Crystal & Space group & Method & Result \\
\hline
FeHfSi2 & Immm, #71 & r²SCAN & mean Bader charge (Hf) 1.50 e; mean Bader charge (Fe) -0.29 e; mean Bader charge (Si) -0.61 e \\
GeVSe3 & P2_1/m, #11 & r²SCAN+rVV10 & mean Bader charge (Ge) 0.85 e; mean Bader charge (V) 1.37 e; mean Bader charge (Se) -0.74 e \\
Sr2CaAlO4F & Fmmm & r²SCAN & mean Bader charge (Sr) 1.61 e; mean Bader charge (Ca) 1.59 e; mean Bader charge (Al) 2.53 e; mean Bader charge (O) -1.62 e; mean Bader charge (F) -0.87 e \\
WLiFrO4 & I-4, #82 & r²SCAN+U & mean Bader charge (Fr) 0.92 e; mean Bader charge (Li) 0.90 e; mean Bader charge (W) 2.97 e; mean Bader charge (O) -1.20 e \\
Mg11Ba6F34 & P-1, #2 & r²SCAN & mean Bader charge (Ba) 1.75 e; mean Bader charge (Mg) 1.79 e; mean Bader charge (F) -0.89 e \\
GaPdRuSc & F-43m, #216 & r²SCAN & mean Bader charge (Sc) 1.55 e; mean Bader charge (Ru) -0.90 e; mean Bader charge (Pd) -0.90 e; mean Bader charge (Ga) 0.26 e \\
tetragonal WSi2 & - & r²SCAN & mean Bader charge (W) 0.10 e; mean Bader charge (Si) -0.05 e \\
WRhPd & Cmcm & r²SCAN & mean Bader charge (W) 0.91 e; mean Bader charge (Rh) -0.56 e; mean Bader charge (Pd) -0.35 e \\
C5H4O3N2 & Cmc2_1, #36 & r²SCAN+rVV10 & mean Bader charge (C) 0.99 e; mean Bader charge (H) 0.35 e; mean Bader charge (O) -1.22 e; mean Bader charge (N) -1.34 e \\
Na2NiBr4 & Cmmm & r²SCAN+U+rVV10 & mean Bader charge (Na) 0.87 e; mean Bader charge (Ni) 1.04 e; mean Bader charge (Br) -0.69 e \\
CuAg3F8 & C222, #21 & r²SCAN+U & mean Bader charge (Ag) 1.27 e; mean Bader charge (Cu) 1.41 e; mean Bader charge (F) -0.65 e \\
SnPd2U & Pnma, #62 & r²SCAN & mean Bader charge (U) 1.48 e; mean Bader charge (Pd) -0.69 e; mean Bader charge (Sn) -0.11 e \\